First-principles data

- ZnO (P63mc) with Nb on 1.39% of the Zn sites (5.9×10²⁰ cm⁻³), periodic array of neutral dopants, at the undoped r2SCAN lattice, site symmetry m, no spin-orbit coupling: TASK on r²SCAN geometries (remark: not checked against measurements; another form is close in energy, and other methods may prefer it) net magnetic moment per dopant 1.29 μB, magnetic moment of the niobium atom 1.04 μB, magnetic moment on the neighbours of Nb -0.03 μB
- SiGe (space group F-43m) doped with 7.3×10²⁰ cm⁻³ Mg occupying 3.12% of the Ge sublattice, ordered alloy, periodic array of neutral dopants, at the undoped r2SCAN lattice, no spin-orbit coupling: LAK on r²SCAN geometries (remark: not checked against measurements; its carriers are neither clearly free nor bound) net magnetic moment per dopant 1.54 μB, magnetic moment of the magnesium atom 0.05 μB, magnetic moment on the neighbours of Mg 0.31 μB
- GaAlAs2 (P-4m2) with C on 6.25% of the Al sites (6.8×10²⁰ cm⁻³), ordered alloy, periodic array of neutral dopants, at the undoped r2SCAN lattice, no spin-orbit coupling: TASK on r²SCAN geometries (remark: not checked against measurements) net magnetic moment per dopant 0.96 μB, magnetic moment of the carbon atom 0.16 μB, magnetic moment on the neighbours of C 0.20 μB
- 2H-MoTe2 (P63/mmc) substitutionally doped with bromine to 2.6×10²⁰ cm⁻³ (1% of the tellurium sites), bulk layered crystal, periodic array of neutral dopants, at the undoped r2SCAN+rVV10 lattice, site symmetry m, no spin-orbit coupling: r²SCAN on r²SCAN+rVV10 geometries (remark: not checked against measurements; another form is close in energy, and other methods may prefer it) net magnetic moment per dopant 1 μB, magnetic moment of the bromine atom 0.01 μB, magnetic moment on the neighbours of Br 1.18 μB
- InP (space group F-43m) doped with 3.1×10²⁰ cm⁻³ Sn occupying 1.56% of the P sublattice, periodic array of neutral dopants, at the undoped r2SCAN+rVV10 lattice, no spin-orbit coupling: r2SCAN (remark: not checked against measurements; its carriers are neither clearly free nor bound) net magnetic moment per dopant 0.58 μB, magnetic moment of the tin atom 0.09 μB, magnetic moment on the neighbours of Sn 0.05 μB
- InGaZnO4:Pb (R3m, 25% substitution on the In site, [Pb] = 3.1×10²¹ cm⁻³), crystal with Ga and Zn in separate layers, periodic array of neutral dopants, at the undoped r2SCAN lattice, no spin-orbit coupling: TASK on r²SCAN geometries (remark: not checked against measurements; its carriers are neither clearly free nor bound) net magnetic moment per dopant 0.62 μB, magnetic moment of the lead atom 0.22 μB, magnetic moment on the neighbours of Pb 0.42 μB
- ZnSe (F-43m) with Sb on 3.12% of the Se sites (6.9×10²⁰ cm⁻³), periodic array of neutral dopants, at the undoped r2SCAN lattice, site symmetry -43m, no spin-orbit coupling: LAK on r²SCAN geometries (remark: not checked against measurements; another form is close in energy, and other methods may prefer it; its carriers are neither clearly free nor bound) net magnetic moment per dopant 1 μB, magnetic moment of the antimony atom 0.31 μB, magnetic moment on the neighbours of Sb 0.09 μB
- 4H-SiC (P63mc) with a substitutional Be concentration of 3.0×10²¹/cm³ (6.25% of Si lattice sites), periodic array of neutral dopants, site beside 4 C (hexagonal), at the undoped r2SCAN lattice, site symmetry 3m, no spin-orbit coupling: LAK on r²SCAN geometries (remark: not checked against measurements; another form is close in energy, and other methods may prefer it; its carriers are neither clearly free nor bound) net magnetic moment per dopant 0.42 μB, magnetic moment of the beryllium atom 0.03 μB, magnetic moment on the neighbours of Be 0.22 μB